When a NiSi (001)/polar orthorhombic ZrO$_{2}$ (100) junction is calculated with r2SCAN+rVV10, the smallest cross-interface atomic separation is 1.71 Å and the interface dipole (ID) is 0.31 eV.
We ran r2SCAN+rVV10 on Fd-3m MgCu2(111) on R3m KNO3(11-20) and found that its smallest cross-interface atomic separation is 2.00 Å and its interface dipole (ID) is -0.09 eV.
When Pm-3m MgPd(111) on Fdd2 Sr3P4(010) is calculated with r2SCAN+rVV10, the smallest cross-interface atomic separation is 2.28 Å and the interface dipole (ID) is 1.55 eV.
We ran r2SCAN+rVV10 on an InTe (110)/RbHoO$_{2}$ (10$\bar{1}$4) junction and found that its smallest cross-interface atomic separation is 2.11 Å and its interface dipole (ID) is 1.81 eV.
When a ScPt$_{3}$ (100)/InGaN$_{2}$ (100) [wurtzite (11-20)] junction is calculated with r2SCAN+rVV10, the smallest cross-interface atomic separation is 2.05 Å and the interface dipole (ID) is 0.13 eV.
When a TiSi (210)/BAs (110) junction is calculated with r2SCAN+rVV10, the smallest cross-interface atomic separation is 2.10 Å and the interface dipole (ID) is -0.35 eV.
When a SrAg$_{5}$ (0001)/Ba$_{2}$SnO$_{4}$ (001) junction is calculated with r2SCAN+rVV10, the smallest cross-interface atomic separation is 2.39 Å and the interface dipole (ID) is 2.10 eV.
When a Ti$_{2}$C (100)/ScPdSb (100) junction is calculated with r2SCAN+rVV10, the smallest cross-interface atomic separation is 2.37 Å and the interface dipole (ID) is -0.10 eV.
We ran r2SCAN+rVV10 on a NdSe (100)/AgAlSe$_{2}$ (101) junction and found that its smallest cross-interface atomic separation is 2.79 Å and its interface dipole (ID) is -1.98 eV.
When a Sb$_{2}$Te (0001)/polar orthorhombic ZrO$_{2}$ (100) junction is calculated with r2SCAN+rVV10, the smallest cross-interface atomic separation is 3.05 Å and the interface dipole (ID) is -0.52 eV.
We ran r2SCAN+rVV10 on Fm-3m La(111) on Pmn21 Cu3PSe4(010) and found that its smallest cross-interface atomic separation is 2.90 Å and its interface dipole (ID) is -0.92 eV.
We ran r2SCAN+rVV10 on a Cr$_{2}$AlC (0001)/hexagonal Si$_{3}$N$_{4}$ (0001) junction and found that its smallest cross-interface atomic separation is 2.04 Å and its interface dipole (ID) is -0.29 eV.
When an In (101)/YBO$_{3}$ (100) junction is calculated with r2SCAN+rVV10, the smallest cross-interface atomic separation is 2.37 Å and the interface dipole (ID) is 1.13 eV.
We ran r2SCAN+rVV10 on a Ni$_{3}$P (100)/SrTiO$_{3}$ (100) junction and found that its smallest cross-interface atomic separation is 1.88 Å and its interface dipole (ID) is 0.48 eV.
We ran r2SCAN+rVV10 on a Ni$_{2}$Si (001)/SnO (001) junction and found that its smallest cross-interface atomic separation is 2.41 Å and its interface dipole (ID) is 0.54 eV.
We ran r2SCAN+rVV10 on a MnAs (10$\bar{1}$0)/Si$_{3}$Ge (112) [diamond structure (110)] junction and found that its smallest cross-interface atomic separation is 2.35 Å and its interface dipole (ID) is 0.09 eV.
When a CuMnAs (001)/Ga$_{2}$AsP (100) [zincblende (110)] junction is calculated with r2SCAN+rVV10, the smallest cross-interface atomic separation is 2.25 Å and the interface dipole (ID) is -0.14 eV.
When Im-3m Li(110) on P63mc AlN(10-10) is calculated with r2SCAN+rVV10, the smallest cross-interface atomic separation is 1.91 Å and the interface dipole (ID) is -0.58 eV.
When a Pt (100)/CoAl$_{2}$O$_{4}$ (100) junction is calculated with r2SCAN+rVV10, the smallest cross-interface atomic separation is 2.07 Å and the interface dipole (ID) is 1.04 eV.
We ran r2SCAN+rVV10 on P-6m2 NbN(10-10) on Fm-3m K2SiF6(111) and found that its smallest cross-interface atomic separation is 2.91 Å and its interface dipole (ID) is 0.53 eV.
When a W$_{5}$Si$_{3}$ (100)/ZnWO$_{4}$ (010) junction is calculated with r2SCAN+rVV10, the smallest cross-interface atomic separation is 2.01 Å and the interface dipole (ID) is 0.18 eV.
We ran r2SCAN+rVV10 on a Co$_{2}$Si (100)/Cu$_{2}$ZnGeSe$_{4}$ (101) junction and found that its smallest cross-interface atomic separation is 2.24 Å and its interface dipole (ID) is -0.95 eV.
We ran r2SCAN+rVV10 on a RhTe (10$\bar{1}$0)/SrGd$_{2}$O$_{4}$ (001) junction and found that its smallest cross-interface atomic separation is 2.11 Å and its interface dipole (ID) is 1.09 eV.
We ran r2SCAN+rVV10 on a ZrRu (100)/ZnTe (110) junction and found that its smallest cross-interface atomic separation is 2.56 Å and its interface dipole (ID) is -0.83 eV.